formula; space group; case; functional; remark; result; observed
WTa₅C₆; #12; -; HSE06 hybrid DFT; -; average DOS within approximately ±0.4 eV of the Fermi level 0.285 states/eV per atom; -
Ta₂O₅ (tantala); #59; Ce-on-Ta substitution, dopant: Ce, 25%; SCAN+rVV10; -; "theoretical largest E_g near the Fermi energy 1.804 eV; theoretical ε(lowest unoccupied) − ε(highest occupied) 0.000 eV"; undoped Ta2O5 (phase not stated): band gap 4.0 eV
ZnBeCu₄Ge₂Se₆Te₂; #6; -; r2SCAN meta-GGA; -; E_form -0.4 eV/atom; -
ordered Ta₁.₅Nb₀.₅Mo; #123; neutral Mo vacancy, 24-atom host supercell, chemical potentials taken from the elemental phases; r²SCAN+SOC; doubtful: it includes the strain energy of another functional's geometry; formation energy E_f 3.4 eV; -
Pd₇V₅; #12; neutral vanadium vacancy (next to 8 Pd and 4 V), 36-atom simulation cell, V-rich chemical potentials; PET-OMat-S (machine-learned potential); -; formation energy E_f 1.7 eV; -
Al₄GaInSb₂As₄; #8; -; HSE06 hybrid DFT; -; E_form -0.4 eV/atom; -
Ge (germanium); #96; substitutional W atom (site 1 of 2), site fraction 1/48; HSE06 hybrid DFT; -; "theoretical largest E_g near the Fermi energy 0.781 eV; theoretical ε(lowest unoccupied) − ε(highest occupied) 0.781 eV; net spin magnetisation per cell 2 μB; maximum site-projected spin moment 1.399 μB"; -
Sr2Ga2TaNbO10; P-1; -; r2SCAN meta-GGA; -; E_form -2.9 eV/atom; -
PdAu3Al; C2/m; -; SevenNet-0 (machine-learned potential); without LO-TO splitting; highest optical phonon frequency at Γ 278 cm^-1; -
gamma-germanium nitride; #227; Ta-on-Ge substitution (4-fold site), site fraction 1/12; r2SCAN meta-GGA; -; substitution energy -0.7 eV; -
CoIrGe₄; #123; Pt-on-Ir substitution, site fraction 1/4; r2SCAN meta-GGA; -; "unit-cell edge length a 4.030 Å; cell length c 5.920 Å; mean distance between the dopant and its 8 nearest neighbours 2.595 Å; ΔV/V (per-atom volumes) 0.576 %"; -
Sc₆C₂Bi₃ (101) surface; #139; film thickness 8.7 Å; r2SCAN meta-GGA; -; average DOS within approximately ±0.2 eV of the Fermi level 0.596 states/eV per atom; -
Cu₂NiMo (110) surface; #99; film thickness 9.1 Å; MS-PBEl; -; E_vac − E_F 4.3 eV; -
RuO₂ (ruthenium(IV) oxide); #205; Pd-on-Ru substitution, site fraction 1/8; r2SCAN meta-GGA; -; average DOS within approximately ±0.4 eV of the Fermi level 0.478 states/eV per atom; -
ordered Mg₀.₁₂₅Zn₀.₈₇₅O; #160; -; r2SCAN meta-GGA; -; "unit-cell edge length a 3.221 Å; cell length c 63.02 Å"; -
ScZrN2; P4/mmm; W substituting for Sc, 10% W; optB86b-vdW; -; average DOS within approximately ±0.4 eV of the Fermi level 0.259 states/eV per atom; -
Y2HfP3; I4/mmm; neutral Hf vacancy, 30-atom cell, from the pure elements; r2SCAN meta-GGA; -; formation energy E_f 3.4 eV; -
double perovskite OsCuSr₂O₆ (100) surface; -; film thickness 5.3 Å; r²SCAN+D3(BJ)-ATM; -; maximum site-projected spin moment 0.416 μB; -
La2Ni3Ge; P-6m2; (11-20) surface, 8.2 Å film; PET-OMat-S (machine-learned potential); -; surface energy γ 1.2 J/m²; -
Mg₂SiTe₄; #121; Sb-on-Te substitution, site fraction 1/20; AM05; -; "net spin magnetisation per cell 0.999 μB; maximum site-projected spin moment 0.290 μB"; -
Co3Pt3Cu; R3m; -; EAM (force field); -; K_0 194 GPa; -
ordered SnSSe₀.₇₅Te₀.₂₅; #6; neutral S vacancy (site 3 of 4), 24-atom supercell; rev-vdW-DF2; -; average DOS within approximately ±0.4 eV of the Fermi level 0.156 states/eV per atom; -
CoCdMgAs₂O₈; #1; -; DFT (PBEsol); -; "volumetric mass density 4.761 g/cm3; average distance from each atom to its closest neighbor 1.790 Å; unit-cell edge length a 5.276 Å; unit-cell edge length b 5.278 Å; cell length c 6.783 Å; average nearest-neighbor distance around Mg (CN = 5) 2.045 Å"; -
Ga2Sn2Bi; P4/mbm; (100) surface, 4.3 Å film; r2SCAN meta-GGA; -; average DOS within approximately ±0.2 eV of the Fermi level 0.532 states/eV per atom; -